First-principles data

EAM (force field) gives Ta2W2Mo (Fmm2) (-2.4% uniaxial strain along [001], other dimensions held) an energy relative to the unstrained structure of 12.34 meV atom⁻¹ and a uniaxial stress σ (positive in tension) of -10.14 GPa.